* KNaSn (space group P6_3/mmc): r2SCAN+rVV10 formation enthalpy -0.12 eV atom⁻¹
* tetragonal BaO2 (space group I4/mmm): r2SCAN+rVV10 static dielectric constant 13.0 [measured: static permittivity 10.7 (C11, at 2 MHz)]
* LiCuO2 (space group C2/m), temperature: 300: DFT-PBEsol isotope effect (κL,pure − κL,nat)/κL,nat (PBEsol, 300 K) 1.0 %
* Ba2H3Br (space group P-3m1): r2SCAN+rVV10 DOS effective mass of electrons mde 1.25 m₀, minimum directional electron effective mass 0.43 m₀, maximum directional electron effective mass 0.59 m₀, splitting between the lowest and next conduction bands at the conduction band minimum 1.13 eV, DOS effective mass md* for holes 0.98 m₀, hole effective mass in the lightest direction 0.32 m₀